Computed values

Within LDA, a (10-10)-oriented slab of NbTaN2 (slab thickness of about 10 Å) is found to have a density of states within about 0.2 eV of the Fermi level of 0.408 states/eV per atom.
The (11-20) surface of Li4Ag2InBi (R3m) (4.6 Å film) was studied in RPBE, where its density of states within about 0.2 eV of the Fermi level equals 0.289 states/eV per atom.
a (001)-oriented C11b CuHf2 surface (slab thickness = 16.5 Å) was studied in PBEsol, where its density of states within about 0.2 eV of the Fermi level equals 1.359 states/eV per atom.
Within PBE+D3, a (10-10)-oriented AlCd surface (R-3m) (slab thickness = 5.1 Å) (remark: doubtful) is found to have a density of states within about 0.2 eV of the Fermi level of 0.269 states/eV per atom.
a (11-20)-oriented PbCuLi surface (P6_3/mmc) (slab thickness = 7.0 Å) was studied in r2SCAN, where its density of states within about 0.2 eV of the Fermi level equals 0.385 states/eV per atom.
a (101)-oriented Co2SrAs2 surface (I4/mmm) (slab thickness = 7.5 Å) was studied in r2SCAN (remark: doubtful), where its density of states within about 0.2 eV of the Fermi level equals 0.552 states/eV per atom, its spin polarisation near the Fermi level equals -45.28 % and its largest spin moment on one atom equals 1.184 μB.
Within LDA, a (11-20)-oriented AlB2-type zirconium diboride surface (slab thickness = 4.7 Å) is found to have a density of states within about 0.2 eV of the Fermi level of 0.389 states/eV per atom.
A (110) film of Ni2AuSn (about 9 Å thick) was studied in PBEsol, where its density of states within about 0.2 eV of the Fermi level equals 0.633 states/eV per atom.
a (001)-oriented fcc silver surface (slab thickness = 8.3 Å) was studied in LDA, where its density of states within about 0.2 eV of the Fermi level equals 0.281 states/eV per atom.
a (11-20)-oriented CuAl surface (P-6m2) (slab thickness = 4.1 Å) was studied in LDA, where its density of states within about 0.2 eV of the Fermi level equals 0.430 states/eV per atom.
Within PBEsol, the (010) surface of Ta2NbP3 (Amm2) (8.2 Å film) (remark: doubtful: the cell's symmetry or starting geometry may have kept it from a lower structure) is found to have a density of states within about 0.2 eV of the Fermi level of 0.502 states/eV per atom.
A 2D slab of MoTaS4 (Cm) (2-layer) was studied in rev-vdW-DF2, where its density of states within about 0.2 eV of the Fermi level equals 0.467 states/eV per atom.
A (111)-oriented slab of Ti2Ni (approximately 10 Å thick, with Mo on the outermost Ti sites) was studied in WC, where its density of states within about 0.2 eV of the Fermi level equals 1.466 states/eV per atom.
Within PBEsol, Sr2CuO3 (distrontium cuprate) (Immm) is found to have a density of states within about 0.2 eV of the Fermi level of 0.117 states/eV per atom.
Within LDA, NbS2 (niobium disulfide) (R-3m) is found to have a density of states within about 0.2 eV of the Fermi level of 0.544 states/eV per atom and a mean Fermi velocity of 4.744 10⁵ m/s.
Within LDA, a (100)-oriented NiPd surface (C2/m) (slab thickness = 17.1 Å) is found to have a density of states within about 0.2 eV of the Fermi level of 1.658 states/eV per atom, a spin polarisation near the Fermi level of -77.39 % and a largest spin moment on one atom of 0.847 μB.
Within r2SCAN, a (110)-oriented CuAuTi2 surface (P4mm) (slab thickness = 6.8 Å) is found to have a density of states within about 0.2 eV of the Fermi level of 0.928 states/eV per atom.
Within r2SCAN, a 2D slab of 2H-tantalum disulfide (P6_3/mmc) (4-layer) is found to have a density of states within about 0.2 eV of the Fermi level of 0.720 states/eV per atom.
a (0001)-oriented rhombohedral antimony surface (R-3m) (slab thickness = 14.7 Å) was studied in PW91+SOC (remark: doubtful), where its density of states within about 0.2 eV of the Fermi level equals 0.126 states/eV per atom.
Within PW91, a (001)-oriented Co2MoB4 surface (Immm) (slab thickness = 18.5 Å) is found to have a density of states within about 0.2 eV of the Fermi level of 0.347 states/eV per atom.
Within PBEsol, a (110)-oriented C11b tungsten disilicide surface (slab thickness = 11.3 Å) is found to have a density of states within about 0.2 eV of the Fermi level of 0.475 states/eV per atom.
The (001) surface of MgAg2 (Cmcm) (7.1 Å film) was studied in PBEsol, where its density of states within about 0.2 eV of the Fermi level equals 0.365 states/eV per atom.
Within AM05, a (001)-oriented CoFe4 surface (I4/mmm) (slab thickness = 7.1 Å) is found to have a density of states within about 0.2 eV of the Fermi level of 1.217 states/eV per atom, a spin polarisation near the Fermi level of -74.48 % and a largest spin moment on one atom of 3.052 μB.
The (001) surface of TiNiSi (P4/nmm) (18.6 Å film) was studied in PBE, where its density of states within about 0.2 eV of the Fermi level equals 0.543 states/eV per atom.
a (001)-oriented beta-nickel diarsenide surface (slab thickness = 7.1 Å) was studied in PBEsol, where its density of states within about 0.2 eV of the Fermi level equals 0.551 states/eV per atom.
Within LDA, a (100)-oriented SnAg2Te3 surface (Imm2) (slab thickness = 6.8 Å) is found to have a density of states within about 0.2 eV of the Fermi level of 0.352 states/eV per atom.
Within LDA, a (100)-oriented orthorhombic platinum silicide surface (Pnma) (slab thickness = 5.6 Å) is found to have a density of states within about 0.2 eV of the Fermi level of 0.553 states/eV per atom.
Within PBE, a (100)-oriented NiTiSi2 surface (Pmn2_1) (slab thickness = 3.8 Å) is found to have a density of states within about 0.2 eV of the Fermi level of 0.635 states/eV per atom.
Within PBEsol, a (010)-oriented SnIn5 surface (C2/m) (slab thickness = 5.1 Å) is found to have a density of states within about 0.2 eV of the Fermi level of 0.498 states/eV per atom.
Within PBE, the (111) surface of fluorite-type PtSn2 (Fm-3m) (15.1 Å film) is found to have a density of states within about 0.2 eV of the Fermi level of 0.482 states/eV per atom.
a (11-20)-oriented IrPt surface (R-3m) (slab thickness = 9.6 Å) was studied in PBE, where its density of states within about 0.2 eV of the Fermi level equals 1.548 states/eV per atom.
The (001) facet of osbornite (titanium nitride) (slab thickness = 10.6 Å) was studied in RPBE, where its density of states within about 0.2 eV of the Fermi level equals 0.433 states/eV per atom.